Simulation summary

Task: estimate the HSE06 result for mercury substituting for zirconium in monoclinic ZrO2 in No. 14 (charge -1, spin 1/2, about C1 symmetry, nucleus: Zr with 7 O at 2.01 to 2.33 Å, 4.67 Å from the atom with the most spin) (remark: this charge is never the stable one; the isotropic part is numerically unsure by about 3 MHz; the isotropic part lacks core polarization).
Answer: zirconium-91 principal hyperfine coupling (smallest in magnitude) -13.0 MHz, A(⁹¹Zr) principal value (middle in magnitude) -13.6 MHz and largest-magnitude principal value of the ⁹¹Zr hyperfine tensor -21.8 MHz

Q: What does r²SCAN+rVV10 give for the etch reaction PbF2(s) + H2(g) → PbHF(g) + HF(g) of PbF2 bulk phase in Fm-3m?
A: The overall energy of reaction per atom etched is 3.83 eV.

Task: estimate the HISS result for a vacancy on an O site near the interface of SiO2 with polar-face 4H-SiC (structure model 3) (1.9 Å into the amorphous SiO2 from interface 1, the Si face, (0001), of 4H-SiC against SiO2, total charge 0, reaction: Si-Si + H2 → Si-H + H-Si) (remark: one path at one site in one model; the reactants have a lower arrangement; not checked against measurements).
Answer: barrier for the forward reaction 1.92 eV and reaction energy ΔEr (EFS − EIS) -1.02 eV

Task: estimate the LAK with a full core hole on r²SCAN geometries result for an O atom (neighbours Ga at 1.82 Å (which has 4 O), Ga at 1.85 Å (4 O), Zn at 2.02 Å (5 O)) in non-crystalline In–Ga–Zn oxide with [In]:[Ga]:[Zn] = 1:4:1 (quenched, defect-free, sample ID 6, 1 eV broadening applied, energy calibrant: measured ZnO peak) (remark: such values missed their lab check; a learned potential made the glass).
Answer: onset energy of the oxygen K-edge NEXAFS spectrum at the 0.25 Mb level 532.53 eV, center of gravity of the O K-edge absorption from 528 to 548 eV 538.96 eV, X-ray absorption peak energy Ep (O K edge, 1st of 2 peaks) 534.4 eV and O K-edge photoabsorption peak location (no. 2 of 2) 538.0 eV

Q: What does DD-PBE0 on HSE06 geometries give for interstitial Pt in zinc-blende GaAs in F-43m (charge +1, spin 1/2, about C1 symmetry, nucleus: Ga with 3 As at 2.40 to 2.57 Å and 1 Pt at 2.43 Å, 3.0 Å from the atom with the most spin)?
A: The Voronoi atomic spin population ρ is 0.020 electrons.

Task: estimate the ωB97M-V/C-PCM//B3LYP-D4 result for the aqueous cleavage of the Ge-Si bond of Ge(OH)2-Si on an edge of a ten-atom cage cut from silicon and capped with H, as on a (100) face, with Si elsewhere (a cluster model of SiGe) by HF (3 further explicit waters, etchant at 1 mol/L, associative path) (remark: this method missed its lab check; ωB97M-V's barriers for Ge and SiGe are far above those from measured etch rates).
Answer: Gibbs free energy of activation ΔG‡ at 25 °C for the greatest climb from the reactants or any previously reached minimum 133.9 kJ mol⁻¹ and base-10 logarithm of the per-bond Eyring rate in s⁻¹ at 25 °C and an etchant concentration of 1 mol L⁻¹ -10.7

Q: What does HISS give for fluorine substituting for oxygen in amorphous InGaZnO4 generated with a cooling rate of 270 K/ps (remark: a learned potential made the glass; not checked against measurements; the sites that gave a value needn't be typical)?
A: The site-to-site standard deviation of the oxygen vacancy filling energy (from ½F2, charge 0 → +1, EF at the conduction band minimum) is 0.51 eV and the site-to-site standard deviation of the oxygen vacancy filling energy (from ½F2, charge +2 → +1, EF at the conduction band minimum) is 0.73 eV.

Q: What does ωB97M-V/SMD//B3LYP-D4 give for the breaking of the Ga-As bond in a cluster model of GaAs, Ga(OH)2(H2O)-AsH2, on reaction with OH⁻ in the aqueous phase (extra explicit H2O: 2, etchant: 1 mol/L, reaction type: hydrolysis) (remark: this method missed its lab check; the metal has fewer neighbors than in many solids, so may react far more easily than its film; the metal may hold too few waters; ωB97M-V's barriers on metals are below measured ones)?
A: The continuum solvation correction ΔΔG_solv to the free-energy barrier at 25 °C is -1.0 kJ mol⁻¹ and the entropic component of the activation free energy (−TΔS, 25 °C) is 3.6 kJ mol⁻¹.